Computed values

Within rev-vdW-DF2, H* on Ru(0001) with 9.8 pre-adsorbed O* per nm² (A = 1.02 nm²) is found to have a d(H_ads–Ru_surf), shortest of 1.81 angstrom.
Within vdW-DF2, H2 adsorbed on bare RuAl(110) (coverage 1.00 per nm², intact) (remark: partly dissociated, with a bond stretched by over 18%) is found to have a length of the shortest adsorbate-to-surface H-Ru bond of 1.83 angstrom.